First-principles data

Within r2SCAN, a Si dangling bond (backed by two O and one Si) with added SH near the interface of SiO2 on Si(110) (1.4 Å from interface 1 on the amorphous SiO$_2$ side) (remark: one site in one model; the site was built around H, so may be tight; a lower structure may be missing; not checked against measurements) is found to have a passivation reaction energy (negative if exothermic) exchanging atoms with orthorhombic S8 and H2 molecules (Fermi level at mid-gap of Si) of -1.67 eV and a reaction energy ΔE of defect + H$_2$S → passivated defect + 1/2 H$_2$ (Fermi level at Si midgap, negative when exothermic) of -1.39 eV.